Calculations on RbAu3Se2 (P-3m1) (carriers: electrons) with a calculation of masses (PBEsol's bands fitted to HSE06's, with spin-orbit coupling) yield a minimum eigenvalue of the electron effective mass tensor at the HSE06 level of 0.35 m_0, a largest principal electron effective mass (HSE06) of 1.06 m_0, a conduction-band DOS effective mass from HSE06 of 0.69 m_0, an assured conduction-band density of states effective mass at the HSE06 level of 0.69 m_0, an electron Fermi-surface complexity factor calculated with the HSE06 hybrid functional of 1.9 and an assured Nv*K* for electrons (HSE06) of 1.9.
With a calculation of masses (PBEsol's bands fitted to HSE06's, with spin-orbit coupling only for holes), we obtain for CsCaICl2 (Cmcm) (carriers: both) a minimum eigenvalue of the electron effective mass tensor at the HSE06 level of 0.38 m_0, a largest principal electron effective mass (HSE06) of 0.94 m_0, a conduction-band DOS effective mass from HSE06 of 1.04 m_0, an assured conduction-band density of states effective mass at the HSE06 level of 0.41 m_0, an electron Fermi-surface complexity factor calculated with the HSE06 hybrid functional of 2.2 and an assured Nv*K* for electrons (HSE06) of 1.0.
With a calculation of masses (PBEsol's bands fitted to HSE06's, with spin-orbit coupling only for holes), we obtain for Ca₅Sb₂O₂ (P4/mmm, tetragonal) (carriers: both) a minimum eigenvalue of the electron effective mass tensor at the HSE06 level of 0.12 m_0, a largest principal electron effective mass (HSE06) of 0.59 m_0, a conduction-band DOS effective mass from HSE06 of 0.32 m_0, an assured conduction-band density of states effective mass at the HSE06 level of 0.32 m_0, an electron Fermi-surface complexity factor calculated with the HSE06 hybrid functional of 1.3 and an assured Nv*K* for electrons (HSE06) of 1.3.